With r2SCAN, we obtain for HfScRu (No. 47) (+1.5% uniaxial strain along [010]) a longest distance from Sc to its first shell of neighbours of 3.252 Å and a mean transverse strain of -0.498 %.
With LDA, we obtain for NpCo2 (Fd-3m) (+0.75% biaxial strain in the (001) plane) a density of states within about 0.2 eV of the Fermi level of 1.969 states/eV per atom, a spin polarisation near the Fermi level of 45.79 % and a largest spin moment on one atom of 1.813 μB. Experimentally, unstrained NpCo2 (cubic Laves phase (MgCu2 type), Fd-3m) has an ordered moment of 0.5 μB (for Np, neutron diffraction or Mössbauer).
Calculations on In2PdHg2Cl8 (No. 12) with r2SCAN+rVV10 yield a volume of 26.0 Å³/atom.
With GFN1-xTB (tight binding), we obtain for GeSi5 (No. 164) (+2% uniaxial strain along [0001], other dimensions held) (remark: without LO-TO splitting) a highest zone-center phonon frequency of 432 cm-1.
Calculations on TiIrCoRu (F-43m) with PBEsol yield a lowest optical phonon at the zone centre (negative if imaginary) of 55.97 cm⁻¹.
With r2SCAN+rVV10, we obtain for GeSb2S4 (I-4m2) a formation energy of -0.21 eV/atom.
Calculations on TiNiAl4 (No. 22) with PBEsol yield a calculated band gap of 0.00 eV.
With LDA, we obtain for AgCu2SbTe4 (No. 121) (remark: doubtful: it includes the strain energy of another functional's geometry) a formation energy of 0.05 eV/atom.
With MACE-MPA-0 (machine-learned potential), we obtain for ordered InTe0.5Se0.5 (No. 69) (-1.5% biaxial strain in the (010) plane) an energy relative to the unstrained cell of 2.581 meV/atom and a mean in-plane stress, positive in tension of -0.881 GPa.
Calculations on Sr2ZrO2Se2 (I4/mmm) with mBEEF yield a volume of 21.0 Å³/atom.
With HISS, we obtain for C3H5AuFAs (No. 11) a calculated band gap of 0.00 eV.
Calculations on Fe2Pt3Pd2 (C2/m) (spins up-up-down) with LDA yield a largest spin moment on one atom of 2.898 μB and an energy relative to the parallel start of 149.3 meV per Fe atom.